Computed values

Ta₃WO₆ [R3, #146], substitutional molybdenum on the tantalum site (Mo_Ta) (site 3 of 3), 1/12 substitution by r²SCAN (remark: doubtful: the cells may differ in a second way, such as a distortion that only some of them made, so their differences needn't come from the stated change) → cell parameter a 4.818 angstrom, c-axis length 16.81 angstrom, volume change per atom 0.121 %
delafossite YbAgO₂, neutral oxygen self-interstitial (Oᵢ), supercell of 28 atoms by r²SCAN (remark: doubtful) → N(E) within ~0.4 eV of EF 2.278 states/eV per atom
SrAg₂Al₂ [Cmme, #67], substitutional tin on the aluminum site (Sn_Al) (4-fold site), 1/12 substitution by r²SCAN → N(E) within ~0.4 eV of EF 0.445 states/eV per atom
Ga₃AlN₂P₂ [Amm2, #38], substitutional boron on the aluminum site (B_Al), 1/4 substitution by GGA-PBEsol → calculated energy gap between occupied and unoccupied states 0.000 eV
Ba₃Sc₂BiO₉ [P3̄m1, #164], substitutional strontium on the barium site (Sr_Ba) (site 2 of 2), 1/6 substitution by mBEEF (remark: doubtful: it includes the strain energy of another functional's geometry) → ΔE_sub 0.25 eV
Mn₂CoNi [C2/m, #12] by vdW-DF3-opt2 → N(E) within ~0.4 eV of EF 1.360 states/eV per atom
(001)-oriented CsHS₂O₇ surface [P1̄, #2], 8.6 Å slab by SevenNet-0+D3(BJ) (machine-learned potential) → E_surf 0.21 J/m^2
(101̄0)-oriented ScAuIn surface [P6̄2m, #189], 11.0 Å slab by r2SCAN+SOC (remark: doubtful: it includes the strain energy of another functional's geometry) → E_surf 1.43 J/m^2
Hf₄ZnN₂S [P6̄m2, #187], substitutional carbon on the nitrogen site (C_N), 1/8 substitution by r²SCAN → N(E) within ~0.4 eV of EF 0.274 states/eV per atom
Ti₂RuPt₅ [Pbam, #55], neutral ruthenium antisite on the platinum site (Ru_Pt) (site 3 of 3), pure-element reservoirs, 32-atom supercell by GGA-PBEsol → defect formation enthalpy ΔHf 0.68 eV
FeNiSnO4 [Imma], neutral Fe vacancy, 28-atom cell, from the pure elements by HSE (remark: doubtful: it includes the strain energy of another functional's geometry) → defect formation enthalpy ΔHf 3.29 eV
ScAl₂N₃ [P6̄m2, #187], neutral vacant nitrogen site (Va_N) (next to 3 Al and 2 Sc), supercell of 48 atoms by HSE → calculated largest gap near EF 2.211 eV, calculated energy gap between occupied and unoccupied states 0.000 eV
Zr₆Al₂P [P31m, #157], neutral aluminum antisite on the phosphorus site (Al_P), pure-element reservoirs, 54-atom supercell by r²SCAN → defect formation enthalpy ΔHf 3.43 eV
Ga₄Al₄PAs₇ [R3, #146], substitutional germanium on the aluminum site (Ge_Al) (site 2 of 2), 1/8 substitution by GGA-PBEsol (remark: doubtful) → total spin moment per cell 0.403 μB, largest atomic spin magnetic moment 0.042 μB
Ba2UCuO6 [I4/m] by GGA-PBEsol → cell parameter a 5.697 angstrom, c-axis length 8.963 angstrom
FeCo₂Pt [P4mm, #99] by GGA-PBEsol → N(E) within ~0.4 eV of EF 1.030 states/eV per atom, spin polarization ratio near the Fermi energy -46.76 %, largest atomic spin magnetic moment 2.717 μB
InGaTeS₅ [P1, #1] by SevenNet-l3i5+D3(BJ) (machine-learned potential) → bulk modulus K 18 GPa
SbSeCl [R-3m], sheet, 5 layers by r2SCAN+D3(BJ) (remark: doubtful) → VBM depth below vacuum 6.40 eV
Ta₃TiVC₅ [I4mm, #107] by GGA-PBEsol → frequency of the lowest Γ-point optical mode (negative values denote imaginary frequencies) 96.11 1/cm
(100)-oriented Ag₄ZnIn₂ surface [C2/m, #12], 17.4 Å slab by BEEF-vdW → N(E) within ~0.2 eV of EF 0.333 states/eV per atom
SnSr₂O₄ [#138], Re dopant on a Sn site, 1 in every 4 substituted by HSE → ΔE_sub 0.87 eV
RuFeRhGa [F-43m] by GGA-PBEsol → frequency of the lowest Γ-point optical mode (negative values denote imaginary frequencies) 206.7 1/cm
NaAuTe [P63/mmc], Zn substituting for Au, 1 in 8 by vdW-DF-cx (remark: doubtful: it includes the strain energy of another functional's geometry) → ΔE_sub 0.14 eV
Ta₂TiNb₃Mo₁₀ [Amm2, #38] by MACE-MPA-0 (machine-learned potential) → bulk modulus K 267 GPa